CsPaO3 [R-3] | r2SCAN+rVV10 | magnetic moment per atom 0.00 μB/atom
(10-14) ordered Hf0.5Ti0.5N surface [R-3m] | RPBE | E_ads(H) from RPBE -0.21 eV
CuBr grown at 100 °C (anion share 0.8) with Li at a doping level of 10^17.9 cm⁻³ | VASP (PBEsol with hybrid band edges) | base-10 logarithm of the hole concentration per cm³ 14.96 | acceptor ionisation energy 0.238 eV | common logarithm of the compensating charge per cubic centimetre 18.43
Cd2SnF6 [P-31m] | r2SCAN+rVV10 | electron density-of-states effective mass 0.64 m_e | m*e along the lightest axis 0.58 m_e | heaviest principal electron mass 0.69 m_e | energy of the next band above the CBM at the same k-point, relative to the CBM 3.31 eV | hole density-of-states effective mass 1.95 m_e | effective hole mass mh* along the direction of smallest mass 1.20 m_e